First-principles data

| Formula | Space group | System | Theory | Result |
|---|---|---|---|---|
| (211) Zr₆AuBi surface | Pm3̄ | outermost layer 2 Zr, subsurface Zr₂AuBi | r²SCAN | vertical relaxation of surface zirconium (negative towards the centre of the slab) -0.26 Å |
| (001) CaZn surface | Cmcm | outermost layer CaZn, subsurface CaZn | r²SCAN | vertical relaxation of surface calcium (negative towards the centre of the slab) -0.05 Å; vertical relaxation of surface zinc (negative towards the centre of the slab) -0.19 Å |
| SrNi2P4 | Fddd | (010) surface, ending in 2 P over SrNi2 | r²SCAN | vertical relaxation of surface phosphorus (negative towards the centre of the slab) 0.07 Å |
| CaSi2B2O8 | Pnma | (100) surface, ending in O over 2 B, 2 O and 2 O | r²SCAN | vertical relaxation of surface oxygen (negative towards the centre of the slab) -0.14 Å |
| iron(III) oxide (Fe₂O₃) | Pna2₁ | (010) surface, outermost layer O, subsurface a half layer of O and Fe | r2SCAN+U | vertical relaxation of surface oxygen (negative towards the centre of the slab) -0.02 Å |
| (010) K₂Fe(SO₄)₂·6H₂O surface | P2₁/c | outermost layer O, subsurface H | r2SCAN+U | vertical relaxation of surface oxygen (negative towards the centre of the slab) -0.14 Å |
| (110) double perovskite Sr₂NiTeO₆ surface | C2/m | outermost layer a half layer of Ni, subsurface O | r2SCAN+U | vertical relaxation of surface nickel (negative towards the centre of the slab) -0.58 Å |
| (130) ScPdZn surface | Cmcm | outermost layer Pd, subsurface Sc | r²SCAN | vertical relaxation of surface palladium (negative towards the centre of the slab) -0.22 Å |
| LiInNb3Cl9 | P-1 | (100) surface, ending in Li over In | r²SCAN | vertical relaxation of surface lithium (negative towards the centre of the slab) -0.68 Å |
| (100) CaZnSbF surface | P4/nmm | outermost layer CaZnSbF, subsurface CaZnSbF | r²SCAN | vertical relaxation of surface calcium (negative towards the centre of the slab) -0.39 Å; vertical relaxation of surface zinc (negative towards the centre of the slab) -0.20 Å; vertical relaxation of surface antimony (negative towards the centre of the slab) 0.25 Å; vertical relaxation of surface fluorine (negative towards the centre of the slab) -0.37 Å |
| (101̄0) Ti₆Sn₂O surface | P3̄m1 | outermost layer TiSn, subsurface 2 Ti | r²SCAN | vertical relaxation of surface titanium (negative towards the centre of the slab) -0.03 Å; vertical relaxation of surface tin (negative towards the centre of the slab) 0.07 Å |
| (010) Yb₂(C₂O₄)(HPO₃)₂·4H₂O surface | P1̄ | outermost layer H, subsurface O, O, H, H and P | r²SCAN | vertical relaxation of surface hydrogen (negative towards the centre of the slab) -0.24 Å |